Computed values

| Compound | Case | Functional | Remark | Result |
|---|---|---|---|---|
| the (50-51)[1-210] symmetric tilt grain boundary in hcp Ru | - | PBEsol + Landauer transport | the same calculation in r2SCAN missed its lab check | specific resistance (resistance × area) 0.507 fΩ m²; average electron reflection coefficient 41.9 %; Landauer conductance divided by cross-sectional area 0.8263 ×10¹⁵ S/m² |
| the asymmetric 8.9° tilt grain boundary about [111], (0 1 -1)/(1 5 -6) in fcc Cu | - | r2SCAN + Landauer transport | this method missed its lab check; a lower structure may exist; may depend on the cell's size; may not be converged | specific resistance (resistance × area) 0.0533 fΩ m²; average electron reflection coefficient, incident from the (0 1 -1) grain 6.10 %; average electron reflection coefficient, incident from the (1 5 -6) grain 5.63 %; Landauer conductance divided by cross-sectional area 1.101 ×10¹⁵ S/m² |
| the Σ57 (774)[1-10] symmetric tilt grain boundary in bcc W | - | LAK + Landauer transport | the same calculation in r2SCAN missed its lab check | specific resistance (resistance × area) 1.84 fΩ m²; average electron reflection coefficient 57.3 %; Landauer conductance divided by cross-sectional area 0.3109 ×10¹⁵ S/m² |
| the Σ17 (530)[001] symmetric tilt grain boundary in CsCl-type RuAl | - | LAK + Landauer transport | the same calculation in r2SCAN missed its lab check on pure metals' clean boundaries | specific resistance (resistance × area) 1.48 fΩ m²; average electron reflection coefficient 66.5 %; Landauer conductance divided by cross-sectional area 0.4492 ×10¹⁵ S/m² |
| the asymmetric 48.9° grain boundary (1 -4 0)/(-10 -2 7) (Σ51) in CsCl-type OsAl | - | PBEsol + Landauer transport | the same calculation in r2SCAN missed its lab check on pure metals' clean boundaries; a lower structure may exist | specific resistance (resistance × area) 1.72 fΩ m²; average electron reflection coefficient, incident from the (1 -4 0) grain 68.6 %; average electron reflection coefficient, incident from the (-10 -2 7) grain 70.4 %; Landauer conductance divided by cross-sectional area 0.4053 ×10¹⁵ S/m² |
| CsCl-type RuAl(110) / Si-terminated fluorite NiSi2(111) junction | listed from the bottom up, strained by up to 1.4%, each crystal's close-packed rows turned from the last one's by 9° | PBEsol + Landauer transport | the same calculation in r2SCAN missed its lab check on sharp joins of pure metals; an idealized interface | specific resistance (resistance × area) 2.97 fΩ m²; average reflected fraction of electrons incident from the lower RuAl crystal 82.5 %; mean electron reflection probability for incidence from the upper NiSi2 60.1 %; Landauer conductance divided by cross-sectional area 0.2399 ×10¹⁵ S/m² |
| Σ3 (112)[1-10] symmetric tilt grain boundary in L12 Al3Sc | - | PBEsol + Landauer transport | the same calculation in r2SCAN missed its lab check on pure metals' clean boundaries | specific resistance (resistance × area) 1.73 fΩ m²; average electron reflection coefficient 49.5 %; Landauer conductance divided by cross-sectional area 0.2852 ×10¹⁵ S/m² |
| Σ17 (410)[001] symmetric tilt grain boundary in rock-salt TaC | - | PBEsol + spin-orbit coupling + Landauer transport | the same calculation in r2SCAN missed its lab check on pure metals' clean boundaries | specific resistance (resistance × area) 3.98 fΩ m²; average electron reflection coefficient 79.7 %; Landauer conductance divided by cross-sectional area 0.2004 ×10¹⁵ S/m² |
| Σ51 (551)[1-10] symmetric tilt grain boundary in fcc Ir | - | LAK + Landauer transport | the same calculation in r2SCAN missed its lab check | specific resistance (resistance × area) 0.621 fΩ m²; average electron reflection coefficient 55.1 %; Landauer conductance divided by cross-sectional area 0.8863 ×10¹⁵ S/m² |
| Rh2Si-terminated MnP-type RhSi(101) / 7 atomic planes of Ta-terminated rock-salt TaN(111) / Rh2Si-terminated MnP-type RhSi(101) junction | layers named in order from the bottom, domain matching 4:12:4 in surface cells, strain within 3.1%, close-packed rows offset in azimuth by 11° then 11° relative to the preceding layer, two leads crystallographically aligned | LAK + Landauer transport | the same calculation in r2SCAN missed its lab check on sharp joins of pure metals; an idealized interface; a layer is distorted or partly rebuilt; sensitive to the cell, as the crystal has few channels | specific resistance (resistance × area) 23.3 fΩ m²; average electron reflection coefficient 81.2 %; Landauer conductance divided by cross-sectional area 0.03490 ×10¹⁵ S/m² |
| Pd3Si-terminated Fe2P-type Pd2Si(0001) / 2.8 O atoms per nm² / Pd3Si2-terminated Fe2P-type Pd2Si(0001) junction | layers listed bottom to top, parallel close-packed rows, the two electrodes aligned | PBEsol + Landauer transport | the same calculation in r2SCAN missed its lab check on sharp joins of pure metals; an idealized interface; a lower structure may exist | specific resistance (resistance × area) 2.00 fΩ m²; average electron reflection coefficient 48.7 %; Landauer conductance divided by cross-sectional area 0.2427 ×10¹⁵ S/m² |
| 7 atomic planes of N-terminated cubic (rock-salt) TaN(111) sandwiched between two fcc Cu(111) electrodes | layers named in order from the bottom, domain matching 13:9:13 in surface cells, strain within 1.5%, close-packed rows offset in azimuth by 14° then 14° relative to the preceding layer, two leads crystallographically aligned | LAK + Landauer transport | the same calculation in r2SCAN missed its lab check on sharp joins of pure metals; an idealized interface; a layer is distorted or partly rebuilt | specific resistance (resistance × area) 5.29 fΩ m²; average electron reflection coefficient 85.5 %; Landauer conductance divided by cross-sectional area 0.1616 ×10¹⁵ S/m² |